| Compound | Space group | System | Theory | Remark | Result |
|---|---|---|---|---|---|
| GaAl | Amm2 | Cd_Al (next to 8 Al and 2 Ga), 1 in 15 | OFR2 | - | D(E) averaged from about 0.4 eV below to about 0.4 eV above EF 0.369 states/eV per atom |
| Sc₈C₅ | C2/m | - | MGGAC | - | D(E) averaged from about 0.4 eV below to about 0.4 eV above EF 0.414 states/eV per atom |
| NbCo4Ag | F-43m | neutral Nb-on-Co antisite, 24-atom cell | HSE06 | doubtful: the cells may be in different spin or electronic states, so their differences needn't come from the stated change | D(E) averaged from about 0.4 eV below to about 0.4 eV above EF 0.376 states/eV per atom; degree of spin polarisation around EF -15.21 % |
| Nb₉Zr₂ | C2/m | - | PBEsol | - | D(E) averaged from about 0.4 eV below to about 0.4 eV above EF 1.365 states/eV per atom |
| PtCaSiGe₂ | I4mm | Cd_Ca, 1 in 5 | v2-sregTM | - | D(E) averaged from about 0.4 eV below to about 0.4 eV above EF 0.324 states/eV per atom |
| Ti₂Cl₃I₃ | Amm2 | Cl_I[0] (site 1 of 2), 32-atom cell | rVV10 | - | D(E) averaged from about 0.4 eV below to about 0.4 eV above EF 0.917 states/eV per atom; degree of spin polarisation around EF 6.60 %; total magnetic moment per cell 0.461 Bohr magnetons; max. atomic spin moment ms 0.077 Bohr magnetons |
| Mg3La4Zn | P4/mmm | neutral Zn-on-La antisite (14-fold site), 32-atom cell | r2SCAN+SOC | - | D(E) averaged from about 0.4 eV below to about 0.4 eV above EF 0.968 states/eV per atom |
| Pd₆BaGe₄ | P6̄m2 | - | r2SCAN+rVV10 | - | D(E) averaged from about 0.4 eV below to about 0.4 eV above EF 0.410 states/eV per atom |